Computed values

With r²SCAN, we obtain for Rh2Ge(311) surface (Fm-3m) a surface energy of 1.8 J/m².
Calculations on LiCaTiTaO6 (P21) with HSE06 yield a computed least direct gap of 4.88 eV and a computed band gap with spin-orbit coupling of 4.84 eV.
With G₀W₀@r²SCAN, we obtain for GaHf2(CN2)N3 (P-6m2) an electrons' onset of fast impact ionisation by G0W0 of 5.9 eV, a computed band gap by G0W0, as the ionisation rates use it of 3.27 eV, a holes' onset of fast impact ionisation by G0W0 of 6.2 eV and a lifetime of electrons 15 eV above the conduction bottom by G0W0 of 0.68 fs.
With r²SCAN+rVV10, we obtain for CaY6Bi2MgSe6 (Fm-3m) a computed band gap of 0.0 eV.
With HSE06, we obtain for Rb2AlOHF5 (P2) a computed band gap of 7.2 eV.
With HSE06 with spin-orbit coupling, we obtain for (NS2)(AsF6) (C2/m) a valley splitting of the valence edge in HSE06 of 0.000 meV, a share of Rashba's pattern in the conduction edge's spins in HSE06 of 0.00 % and a share of Rashba's pattern in the valence edge's spins in HSE06 of 0.00 %.
With derived from strained cells' stresses (r²SCAN), we obtain for CsSnSb (P3m1) (temperature: 600, bands: hse06, carriers: holes, doping: 19) a speed of longitudinal sound of 2.8 km/s.
With r²SCAN, we obtain for Tm5AsS5 (C2/m) a density of 7.31 g/cm³, an energy above competing phases of 1 meV/atom and a states at Fermi level of 0.24 per eV per atom.